Q: What does r²SCAN+rVV10 give for Ge(111), each top Ge atom capped by one Cl, after adsorption of 9.6 Cl nm⁻² (1.25 nm² supercell) (remark: a rebuilt layer, which a real surface needn't reach)?
A: The mean Bader charge of added Cl bonded to 1 Ge is -0.52 e and the average Cl-Ge distance for added Cl with 1 bonded Ge neighbors is 2.160 Å.

Task: estimate the r²SCAN+rVV10 result for initially unpassivated rhodium (111) surface with oxygen adsorbed to an areal density of 12.1 atoms/nm² (0.75 nm² supercell) (remark: a rebuilt layer, which a real surface needn't reach; r2SCAN+rVV10's magnetism here may be an artefact).
Answer: mean Bader charge of added O bonded to 3 Rh -0.73 e and average O-Rh distance for added O with 3 bonded Rh neighbors 1.969 Å

Q: What does r²SCAN+rVV10 give for initially bare α-Al2O3(1-102), after adsorbing 0.8 HBr per nm² (1.22 nm² cell)?
A: The mean Bader charge of added H bonded to 1 O is 0.61 e and the average H-O distance for added H with 1 bonded O neighbors is 0.993 Å.

Task: estimate the r²SCAN+rVV10 result for bixbyite Y2O3(111) with 3.1 bridging OH nm⁻², after Br substitution of 2.1 OH nm⁻² (1.94 nm² supercell).
Answer: mean Bader charge of added Br bonded to 3 Y -0.78 e and average Br-Y distance for added Br with 3 bonded Y neighbors 3.040 Å

Q: What does r²SCAN+rVV10 give for OH/NH-terminated β-Si3N4(0001) (6.0/6.0 per nm²) after swapping 0.7 OH per nm² for Br (1.50 nm² supercell) (remark: the starting surface has a lower form)?
A: The mean Bader charge of added Br bonded to 1 Si is -0.72 e and the average Br-Si distance for added Br with 1 bonded Si neighbors is 2.250 Å.

Q: What does r²SCAN+rVV10 give for TiO2-terminated tetragonal SrTiO3(001), initially bare, with 0.8 O per nm² each replaced by 2 Cl (1.21 nm² supercell)?
A: The mean Bader charge of added Cl bonded to 2 Ti is -0.71 e and the average Cl-Ti distance for added Cl with 2 bonded Ti neighbors is 2.519 Å.

Q: What does r²SCAN+rVV10 give for fluorinated anatase-phase TiO2(001) with 4.7 nm⁻² of terminal F, after replacing 2.3 nm⁻² O by 2 F each (1.28 nm² supercell) (remark: a rebuilt layer, which a real surface needn't reach)?
A: The mean Bader charge of added F bonded to 2 Ti is -0.72 e and the average F-Ti distance for added F with 2 bonded Ti neighbors is 1.993 Å.

Task: estimate the r²SCAN+rVV10 result for a reorganized amorphous Ta2O5 surface with OH termination after HCl adsorption to a coverage of 3.1 nm⁻² (1.27 nm² supercell) (remark: one patch of a glass that a learned potential made; the starting surface has a lower form).
Answer: mean Bader charge of added H bonded to 1 O 0.64 e and average H-O distance for added H with 1 bonded O neighbors 0.997 Å